DFT results

| Formula | Case | Functional | Remark | Core-level Si 2p binding-energy shift (relative to the mean line inside the Si0.75Ge0.25 without the defect) [eV] |
|---|---|---|---|---|
| SiO$_2$/Si$_{0.75}$Ge$_{0.25}$(001) stack with the Si$_{0.75}$Ge$_{0.25}$ coherently strained to silicon | Si atom (bonded to 1 H at 1.48 Å, 2 O at 1.64 to 1.65 Å and 1 Si at 2.31 Å; bonded to the added H; 0.2 Å into the Si0.75Ge0.25 from the interface) at interstitial H (charge 0; spin moment 1 μB; 0.6 Å into the amorphous SiO2 from the interface) in a stack | r2SCAN ΔSCF on HSE06 geometries | atoms' shifts narrowly missed their lab check; one small model of the interface; the alloy is an ordered stand-in; the mean of any spin-split line; includes a wider rearrangement of the stack; the frozen core made Si's shifts 12% too large in test molecules | 1.98 |